{"formula": "CdCuAg2Cl6", "sg": "P1, triclinic", "xc": "DFT (r2SCAN)", "electron DOS effective mass [m_0]": 10, "effective density of states in the conduction band at 300 K [cm^-3]": 8e+20, "splitting between the lowest CB and the next like-spin CB [eV]": 1.99, "hole mass [m_0]": 15, "m*_DOS,h [m_0]": 12, "N_V (300 K) [cm^-3]": 1.1e+21}